According to isotropic Eliashberg theory in r²SCAN, Sc2RuIn in P4/mmm has a superconducting temperature by isotropic Eliashberg theory of 0.0 K.
At the isotropic Eliashberg theory in r²SCAN level, hexagonal Li<sub>5</sub>Sr<sub>2</sub>Al<sub>5</sub> in P-6m2, No. 187 (spin-orbit: if heavy) shows a superconducting temperature by isotropic Eliashberg theory of 0.0 K.